DFT results

crystal	symmetry	method	imaginary part of the interband dielectric function at 3 eV	imaginary part of the interband dielectric function at 5 eV
YRh3Cu2 intermetallic	P6/mmm, no. 191	r2SCAN	11	6.0